At the vdW-DF2 level, F2 adsorbed on bare θ-TaN(0001), ending in Ta (coverage 1.12 per nm², reacted: split into 2 × F (on Ta), 1 F-F bond opened) (remark: the surface is metastable, as it has a lower form) shows a shortest bond length between an F atom of the adsorbate and an Ta atom of the surface of 2.24 Å.